Computed values

formula	system	theory	remark	result
amorphous indium gallium oxide with an atomic In:Ga ratio of 2:1	O atom (bonded to 4 In; 3.12 Å from the defect) at an O vacancy holding one H (charge +1; as H on metal; the missing O was bonded to 2 In and 1 Ga; nearest metals In at 1.9 Å, Ga at 2.0 Å, In at 2.5 Å, In at 3.4 Å and In at 3.4 Å)	HSE06 on r2SCAN geometries	such values missed their lab check; a learned potential made the glass; the sign means little, as η is near 1	quadrupole coupling C_Q of ¹⁷O -1.87 MHz
a-In–Ga–Zn–O with cation ratio In:Ga:Zn = 1:3:2	O atom (neighbours Ga at 1.85 Å (which has 4 O), Zn at 2.07 Å (5 O), In at 2.09 Å (5 O); 2.43 Å from the defect) at an O vacancy (charge +2; the missing O was bonded to 1 In and 2 Ga; nearest metals Ga at 2.4 Å, In at 2.5 Å, Ga at 2.5 Å, Zn at 2.9 Å and Zn at 3.3 Å)	HSE06 on r2SCAN geometries	such values missed their lab check; a learned potential made the glass	quadrupole coupling C_Q of ¹⁷O 4.48 MHz; field-gradient asymmetry η 0.70
a-In–Ga–Zn–O with cation ratio In:Ga:Zn = 3:2:1	O atom (bonded to 2 In and 1 Zn; to 3 In and 1 Zn without the defect; 3.96 Å from the defect) at an O vacancy holding one H (charge -1; as H on metal; the missing O was bonded to 2 In and 1 Ga; nearest metals Ga at 1.9 Å, In at 2.3 Å, In at 2.3 Å, In at 3.3 Å and In at 3.5 Å)	r2SCAN	such values missed their lab check; a learned potential made the glass; it may ionize in a larger cell; metals trap two of the electrons, and in HSE06 such forms are almost never as stable as charge +1	quadrupole coupling C_Q of ¹⁷O 4.77 MHz; field-gradient asymmetry η 0.30
a-In–Ga–Zn–O with cation ratio In:Ga:Zn = 5:1:6	O atom (bonded to 4 In; 2.99 Å from the defect) at an O vacancy (charge +2; the missing O was bonded to 2 In and 2 Zn; nearest metals Zn at 2.1 Å, In at 2.2 Å, In at 2.6 Å, Zn at 2.8 Å and Zn at 3.1 Å)	HSE06 on r2SCAN geometries	such values missed their lab check; a learned potential made the glass	quadrupole coupling C_Q of ¹⁷O -3.39 MHz
a-In–Ga–Zn–O with cation ratio In:Ga:Zn = 1:4:1	O atom (bonded to 1 In and 2 Ga; 2.62 Å from the defect) at interstitial H (charge +1; as a hydroxyl; nearest metals Ga at 2.5 Å, Ga at 2.5 Å, Ga at 2.8 Å, Ga at 2.8 Å and In at 3.0 Å)	HSE06 on r2SCAN geometries	such values missed their lab check; a learned potential made the glass	quadrupole coupling C_Q of ¹⁷O 5.56 MHz
a-In–Ga–Zn–O with cation ratio In:Ga:Zn = 1:3:6	O atom (bonded to 2 In and 1 Ga; 3.08 Å from the defect) at an O vacancy holding one H (charge -1; as H on metal; the missing O was bonded to 1 In, 1 Ga and 2 Zn; nearest metals Zn at 1.5 Å, Ga at 1.7 Å, Zn at 2.0 Å, In at 2.6 Å and Ga at 3.5 Å)	r2SCAN	such values missed their lab check; a learned potential made the glass; metals trap two of the electrons, and in HSE06 such forms are almost never as stable as charge +1	quadrupole coupling C_Q of ¹⁷O 2.10 MHz; field-gradient asymmetry η 0.89
amorphous Ga-Zn oxide (Ga:Zn = 5:1)	O atom (bonded to 2 Ga and 1 Zn at 1.82 to 2.03 Å), defect-free, quenched sample 4	r2SCAN with semicore states	such values missed their lab check; a learned potential made the glass	quadrupole coupling C_Q of ¹⁷O 4.18 MHz
amorphous indium gallium oxide with an atomic In:Ga ratio of 3:1	O atom (bonded to 2 In and 1 Ga at 1.82 to 2.15 Å), defect-free, quenched sample 7	r2SCAN with semicore states	such values missed their lab check; a learned potential made the glass; the sign means little, as η is near 1	quadrupole coupling C_Q of ¹⁷O -3.46 MHz